Computed values

Calculations on the reaction MoOF3* + H2 → MoHF3(OH)* on amorphous MoO3 (OH coverage 4.1 nm⁻²) as native molybdenum oxide, functionalized via O-H* + MoOF4 → O-MoOF3* + HF (in-plane cell area 1.46 nm²) with optB88-vdW//r2SCAN+rVV10 (remark: not checked against measurements; from a constrained structure, not a true saddle; one patch of a glass that a learned potential made; the precursor's own reaction is doubtful) yield a transition-state energy (relative to the separated reactants) of 2.10 eV. With transition-state theory on HSE06-D3(BJ)//r2SCAN+rVV10, we obtain for the reaction Mo(PhEt)2 → Mo(PhEt)* + PhEt (Mo(PhEt)2 = bis(ethylbenzene)molybdenum) on amorphous HfO2 with 6.7 OH per nm² (1.19 nm² cell, gas at 10 Pa) (remark: r2SCAN+rVV10 missed its lab check on sticking probabilities; a lower path may exist; an approximate top, which may be no true saddle; crowded by its periodic images; its electronic state is in doubt; one patch of a glass that a learned potential made; the saddle covers only part of the step; with estimated vibrations) a log10 of the net rate per site in s⁻¹, ignoring competing reactions (150 °C) of -13.0, a log10 of the net rate per site in s⁻¹, ignoring competing reactions (250 °C) of -8.3, a log10 of the net rate per site in s⁻¹, ignoring competing reactions (350 °C) of -6.4 and a log10 of the net rate per site in s⁻¹, ignoring competing reactions (450 °C) of -5.7. Calculations on the reaction HfCl4 → HfCl3* + Cl* at a full inhibitor layer of pyridine (bound by pyridine → C5H4N* + ½ H2; 4.7 per nm²), less one molecule per cell, on bare (111) face of copper (10 Pa gas pressure, 1.48 nm² cell) with transition-state theory on rev-vdW-DF2//r2SCAN+rVV10 (remark: not checked against measurements; from a constrained structure, not a true saddle; the inhibitors move aside, over an unknown barrier; the top may be a constrained point on the way into the layer; with estimated vibrations) yield a log10 of the rate constant of the reaction from the adsorbed state in s⁻¹ (250 °C) of 10.0 and a log10 of the reverse rate constant in s⁻¹ (250 °C) of 12.1. Calculations on the reaction RuCpEt(CO)2 → Ru(C5H5)Et(CO)* + CO* (RuCpEt(CO)2 = dicarbonyl(cyclopentadienyl)(ethyl)ruthenium) at a full inhibitor layer of acetylacetone (enol) (bound by Hacac → C5H7O2* + ½ H2; 2.5 per nm²), less one molecule per cell, on bare (0001) face of ruthenium (10 Pa gas pressure, 1.57 nm² cell) with transition-state theory on rev-vdW-DF2//r2SCAN+rVV10 (remark: not checked against measurements; from a constrained structure, not a true saddle; the top may be a constrained point on the way into the layer; with estimated vibrations) yield a log10 of the rate constant of the reaction from the adsorbed state in s⁻¹ (250 °C) of 4.7. Calculations on the reaction Ru(tmm)(CO)3 → Ru(tmm)(CO)2* + CO (Ru(tmm)(CO)3 = tricarbonyl(trimethylenemethane)ruthenium) at a full inhibitor layer of (dimethylamino)trimethylsilane (bound by SiMe3(NMe2) → SiC3H9* + C2H6N*; 0.7 per nm²) on dried amorphous SiO2, with strained, exposed Si and 1.4 free OH per nm² (1.45 nm² cell) with r2SCAN+rVV10 (remark: one patch of a glass that a learned potential made; the slab has a lower form) yield a Bader charge of the reacting O atom at the transition state of -1.45 e, a Bader charge of the reacting Ru atom at the transition state of 0.88 e and a Bader charge of the reacting C atom at the transition state of 1.10 e. Calculations on the reaction Mo(CO)6 → Mo(CO)5* + CO* at a full inhibitor layer of butanoic acid (bound by nPrCOOH → C4H7O2* + ½ H2; 5.6 per nm²), less one molecule per cell, on clean TiN (100) facet (10 Pa gas pressure, 1.78 nm² cell) with transition-state theory on r2SCAN+rVV10 (remark: not checked against measurements; a product has no bond to the surface, and might desorb; from a constrained structure, not a true saddle; the product can fall back, so it assumes a further step that takes 1 s; with estimated vibrations) yield a log10 of the net rate per site in s⁻¹, ignoring competing reactions (150 °C) of -22.1, a log10 of the net rate per site in s⁻¹, ignoring competing reactions (250 °C) of -20.9 and a log10 of the net rate per site in s⁻¹, ignoring competing reactions (350 °C) of -20.1. Calculations on the reaction C7H18NO2Si* → C3H8N* + C4H10O2Si* at a full inhibitor layer of (3-aminopropyl)triethoxysilane (bound by APTES → SiC7H18NO2* + C2H5O*; 1.3 per nm²) on bare (110) face of tungsten (in-plane cell area 1.48 nm²) with transition-state theory on optB88-vdW//r2SCAN+rVV10 (remark: r2SCAN+rVV10 missed its lab check on layers' densities and losses; faster ways of decomposing weren't searched; the product can fall back, so it assumes a further step that takes 1 s; the products may lie far above their lowest places; with estimated vibrations) yield a log10 of the net rate per site in s⁻¹, ignoring competing reactions (150 °C) of -1.9, a log10 of the net rate per site in s⁻¹, ignoring competing reactions (250 °C) of -1.6, a log10 of the net rate per site in s⁻¹, ignoring competing reactions (350 °C) of -1.4 and a log10 of the net rate per site in s⁻¹, ignoring competing reactions (450 °C) of -1.2. With transition-state theory on r2SCAN+rVV10, we obtain for the reaction N-H* + Ru(EtCp)2 → N-Ru(EtCp)* + EtCpH (Ru(EtCp)2 = bis(ethylcyclopentadienyl)ruthenium) at a full inhibitor layer of pinacolborane (bound by HBpin + H* → BC6H12O2* + H2; 1.7 per nm²), less one molecule per cell, on amorphous Si3N4 with 4.3 NH2 and 4.3 NH per nm² (1.16 nm² cell, gas at 10 Pa) (remark: not checked against measurements; its edge-sharing tetrahedra may be unusually reactive; one patch of a glass that a learned potential made; the slab has a lower form; with estimated vibrations) a log10 of the rate constant of desorption of the gaseous product in s⁻¹ (250 °C) of 8.9 and a log10 of the reaction probability per collision (250 °C) of -19.8. With rev-vdW-DF2//r2SCAN+rVV10, we obtain for the reaction [C8H17O3P]H* + MoCl5 → [C8H17O3P]MoCl4* + HCl at a full inhibitor layer of octylphosphonic acid (bound by OctPO3H2 → PC8H18O3* + ½ H2; 5.9 per nm²) on bare (110) face of molybdenum (in-plane cell area 1.54 nm²) (remark: not checked against measurements; from a constrained structure, not a true saddle) a transition-state energy (relative to the separated reactants) of 7.06 eV. Calculations on the reaction butanal → butanal* (bound by its C and its O, with one of the surface's OH pulled off it and onto the C in the product's settled form) on amorphous Al2O3 film surface with an areal OH density of 7.2/nm² (in-plane cell area 1.11 nm²) with ωB97M-V//r2SCAN+rVV10 (remark: r2SCAN+rVV10 missed its lab check on barriers; includes a surface proton's move; one patch of a glass that a learned potential made; the slab has a lower form) yield an activation barrier (from the adsorbed state) of 1.60 eV. Calculations on the reaction [C6H6N]* + MoO2Cl2 → Cl* + [C6H6N]MoO2Cl at a full inhibitor layer of aniline (bound by aniline + OH* → C6H6N* + H2O; 3.6 per nm²), less one molecule per cell, on wurtzite CoO(0001) with 5.7 bridging OH per nm² (a model of cobalt's native oxide) (1.40 nm² cell) with rev-vdW-DF2//r2SCAN+rVV10 (remark: not checked against measurements; an unconfirmed saddle; this method nearly closes the oxide's gap) yield a transition-state energy (relative to the separated reactants) of -1.42 eV and an activation barrier (from the adsorbed state) of 0.58 eV. Calculations on the reaction Si-H* + Ru(EtCp)2 → Si-Ru(EtCp)* + EtCpH (Ru(EtCp)2 = bis(ethylcyclopentadienyl)ruthenium) at a full inhibitor layer of butanethiol (bound by BuSH + NH2* → C4H9S* + NH3; 3.4 per nm²), less one molecule per cell, on Si(100)-(2×1) with one Si–NH2 and one Si–H per dimer and all Si–NH2 sites along the same edge of the row (in-plane cell area 1.18 nm²) with rev-vdW-DF2//r2SCAN+rVV10 (remark: not checked against measurements) yield a reaction energy (from the separated reactants to the adsorbed products) of 0.21 eV.